Simulation summary

gaseous BO2, name: boron dioxide by ωB97X-D3(BJ) => B-O distance (center to ligand) 1.261 Å, O-B-O angle 180 degrees
vacuum-separated HfO2 (001) slab containing 6 cation planes and constructed from the non-centrosymmetric orthorhombic structure (space group Pca2_1), [001] polar axis, fluorine replacing oxygen 2 for 1, 1 O replaced per 26 Å² on each face, face polarity from the unrelaxed cut by r2SCAN+rVV10 (remark: not checked against measurements; the film left that phase as it relaxed, and what it became depends on the search) => effective coordination number in cation layer 1 (counted from the polarization's positive face) 6.1, effective coordination number in cation layer 2 (counted from the polarization's positive face) 6.7, effective coordination number in cation layer 3 (counted from the polarization's positive face) 6.7, effective coordination number in cation layer 4 (counted from the polarization's positive face) 6.7, effective coordination number in cation layer 5 (counted from the polarization's positive face) 6.6, effective coordination number in cation layer 6 (counted from the polarization's positive face) 6.1
clean Mo(110) surface, tetrakis(dimethylamido)molybdenum adsorbed on a full inhibitor layer of acetylacetone (enol) (bound by Hacac → C5H7O2* + ½ H2; 3.3 per nm²), less one molecule per cell,, 1.54 nm² supercell by transition-state theory on optB88-vdW//r2SCAN+rVV10 (remark: not checked against measurements; with estimated vibrations) => Arrhenius activation energy of molecular desorption (250 °C) 1.01 eV, log10 of the rate constant of molecular desorption in s⁻¹ (150 °C) 6.5, log10 of the rate constant of molecular desorption in s⁻¹ (250 °C) 8.9, log10 of the rate constant of molecular desorption in s⁻¹ (350 °C) 10.4
gaseous As(NH2)2⁻, singlet, anion of: diamidoarsenic by ωB97X-D3(BJ) => Hirshfeld charge on the As atom -0.41 e, Hirshfeld charge on each amido ligand -0.29 e
GaF3(01-12) at its fivefold site, reaction Ga(py)* + pyridine(g) → Ga(py)2* (py = pyridine) at a top Ga atom (originally bonded to 5 F), 2.01 nm² surface cell by r2SCAN+rVV10 (remark: not checked against measurements; a state may be metastable) => reaction energy of the ligand's uptake 0.23 eV
gas-phase reaction TaCl4(acac) → TaCl4 + acac, acac: acetylacetonato by a collision-limit estimate on PBE0-D3(BJ) (remark: not checked against measurements) => log10 of an upper bound on the high-pressure rate constant in s⁻¹ (200 °C) -23.1, log10 of an upper bound on the high-pressure rate constant in s⁻¹ (300 °C) -15.4, log10 of an upper bound on the high-pressure rate constant in s⁻¹ (400 °C) -10.0
a-SiO2 slab with 4.1 surface OH per nm², dimethylbis(methylcyclopentadienyl)hafnium adsorbed, 1.45 nm² supercell by r2SCAN+rVV10 (remark: one patch of a glass that a learned potential made; the slab has a lower form) => change in the cell's dipole moment on adsorption (positive if its positive end points outward) 0.32 e Å, zero-point correction to the adsorption energy 0.03 eV, harmonic entropy of adsorption (250 °C, 1 bar) -181 J/(mol K)
C2H2 adsorbed on Mo/N-terminated β-Mo2N(001) by detailed balance with unit sticking on RPBE//rev-vdW-DF2 (remark: the same calculation in rev-vdW-DF2 missed its lab check on binding energies) => log10 of the desorption rate constant in s⁻¹ (200 °C) -3.7, log10 of the desorption rate constant in s⁻¹ (300 °C) -0.2, log10 of the desorption rate constant in s⁻¹ (400 °C) 2.3